formula	symmetry	case	method	remark	result
CaSi(BO₃)₂	R3̄	Be-for-B substitution	r2SCAN with HSE06 band edges	further charges may be stable	unpaired-electron count n_unp at a net charge of +2 1; unpaired-electron count n_unp at a net charge of 0 1; unpaired-electron count n_unp at a net charge of -1 0.00
beta-Si₃N₄	-	defect pair of a P-for-Si substitution and a Si vacancy	hybrid DFT (HSE06)	the host may rearrange around P_Si–v_Si(-2); P_Si–v_Si can rearrange into a lower defect; v_Si can rearrange into a lower defect	binding energy (> 0 is attractive) for (P_Si-V_Si)′′ from P_Si• + V_Si′′′ 2.30 eV
2H-CaGe₂(101̄0) slab	-	top layer a half layer of Ge, then CaGe	DFT (r2SCAN)	-	average surface stress (fxx + fyy)/2 (positive in tension) 0.6 N/m
BaSr₂O₃	Immm	Li-for-Sr substitution, at the allowed chemical potentials that minimize its formation energy	r2SCAN with HSE06 band edges	further charges may be stable	energy of formation for net charge +1 with the electron chemical potential at the VBM 2.05 eV; energy of formation for net charge 0 with the electron chemical potential at the VBM 1.73 eV; energy of formation for net charge -1 with the electron chemical potential at the VBM 2.24 eV
YF₃	Pnma	K interstitial migration, orthorhombic, q = +1	hybrid DFT (HSE06)	-	migration energy (Em) parallel to [0 1 0] 0.53 eV
Ba2LaSbO6	R-3	Zr on La's site, in the growth that favours it most	r2SCAN with HSE06 band edges	further charges may be stable	energy of defect formation with the Fermi level at the gap centre 0.23 eV
In6.25Ga0.75Te10	R32	random alloy	r2SCAN+rVV10	-	cell volume per atom 35.8 A^3/atom
Ca5Ga6O14	Cmc21	Ga on Ca's site, site 8b at 0.16 0.4 0.5	DD-RSH-CAM	further charges may be stable	trap level Et − Ev (+1/-1) 5.47 eV; trap depth Ec − Et (+1/-1) 1.33 eV